Simulation summary

Q: What does r²SCAN+rVV10 give for a freestanding sheet of MoSSe (P-3m1, no. 164) (4 layers)?
A: The IP is 5.51 eV.

Task: estimate the DFT (PBE) result for the (001) surface of epsilon-FeSi (P213) (11.0 Å film) (remark: doubtful: it includes the strain energy of another functional's geometry).
Answer: surface energy per unit area 2.40 J/m^2

Q: What does PET-MAD-S 1.6 (machine-learned potential) give for In2Al5AsSb6 (Cm, no. 8)?
A: The Debye temperature ΘD from the average sound velocity is 253.2 K.

Q: What does HSE06@PBE give for a neutral O monovacancy (V_O) in corundum-type Ga2O3 (40-atom cell) (remark: doubtful: the cell, or its vacuum, may be too small for this result)?
A: The calculated largest spacing between adjacent energy levels near the Fermi level is 3.143 eV and the calculated highest occupied to lowest unoccupied eigenvalue gap is 3.143 eV.
When undoped Ga2O3 (α, corundum, R-3c) is measured, the band gap is 5.1 eV.

Task: estimate the WC result for Bi substituting for Sn in SnSiC2 (P63mc) (25% Bi).
Answer: total magnetic moment per cell 1 μB and largest on-site spin moment 0.369 μB

Q: What does DFT-LDA give for Mg3Al (P63/mmc) (remark: doubtful)?
A: The density of states within about 0.4 eV of the Fermi energy is 0.438 states/eV per atom and the alloy formation energy referenced to the P63/mmc phases of magnesium and aluminum is -0.428 meV/atom.

Task: estimate the r2SCAN meta-GGA result for Li substituting for Na in Na2MgC2O6 (R-3) (1 in 8).
Answer: lattice parameter along the a axis 4.897 angstrom, lattice constant c 16.28 angstrom, ⟨d⟩ from the doped site to its 6 NNs 2.381 angstrom and relative change in volume per atom -0.398 %

Task: estimate the r²SCAN+D3(BJ) result for a freestanding sheet of orthorhombic CuTe (4 layers).
Answer: density of states within about 0.2 eV of the Fermi energy 0.365 states/eV per atom

Q: What does DFT (PBE) give for Si5C3 (P-43m)?
A: The alloy formation energy referenced to the Fd-3m phases of carbon and silicon is 156.8 meV/atom.

Task: estimate the PET-MAD-S 1.6 (machine-learned potential) result for Mg2Cd2ZnHg3Te8 (Cm, no. 8).
Answer: compression modulus 39 GPa

Task: estimate the HSE06@PBE result for Bi3SbTe6 (Pm).
Answer: calculated Eg^dir 0.461 eV

Q: What does DFT (PBE) give for Co substituting for Ru in Bi2RuFeO6 (R3) (1 in 4) (remark: not the ground state; doubtful)?
A: The density of states within about 0.4 eV of the Fermi energy is 0.586 states/eV per atom, the spin polarisation near the Fermi level is -7.64 % and the total magnetic moment per cell is 18.17 μB.